{"compound": "KLiTe2", "space_group": "#194", "system": "under 6 GPa pressure", "method": "DFT-LDA", "calculated band-gap energy [eV]": 0.0}
{"compound": "Zr2GeSiO8", "space_group": "#47", "method": "DFT (PBE)", "calculated band-gap energy [eV]": 1.1}
{"compound": "Ge3Si3N8", "space_group": "#5", "system": "-3% [001] uniaxial strain, lateral dimensions fixed", "method": "HSE06@PBE", "calculated band-gap energy [eV]": 4.7}
{"compound": "BaSnZr2O6", "space_group": "#25", "system": "-0.5% biaxial strain parallel to (001)", "method": "PBE0@PBE", "calculated band-gap energy [eV]": 4.9}
{"compound": "LaYO3", "space_group": "#156", "system": "uniaxial strain ∥ [0001]: -0.75%", "method": "SCAN", "calculated band-gap energy [eV]": 4.5}
{"compound": "Ga7P4Sb3", "space_group": "Cm", "system": "Cm order with 33% unlike pairs", "method": "SCAN", "calculated band-gap energy [eV]": 0.4}
{"compound": "AuSn8Sb", "space_group": "#21", "method": "SCAN", "calculated band-gap energy [eV]": 0.0}
{"compound": "AlCl3", "space_group": "#12", "system": "+0.75% biaxial strain parallel to (001)", "method": "HSE06 hybrid DFT", "calculated band-gap energy [eV]": 6.6}